copper in Fm-3m, atomic P_ads on the (111) face, unreconstructed, with the B step (close-packed, with a triangular microfacet), on the vicinal (332) surface with terraces 11.7 Å wide, one P per 7.6 Å of step, with P in the terrace's middle, bonded to 4 Cu of the terrace
functional: PBEsol
remark: not checked against measurements
energy relative to the most stable terrace site: 0.07 eV

titanium(III) nitride in Fm-3m, atomic C_ads on the (100) face, unreconstructed, with the step along [010], on the vicinal (501) surface with terraces 10.5 Å wide, one C per 8.4 Å of step, with C in the terrace's middle, bonded to 1 N of the terrace
functional: r2SCAN+rVV10 on rescaled PBEsol geometries
remark: not checked against measurements; a single point with large forces left, so relaxing it would change the energy; the surface rearranges with the guest at the step, so a lower structure may exist
energy relative to the most stable terrace site: 0.01 eV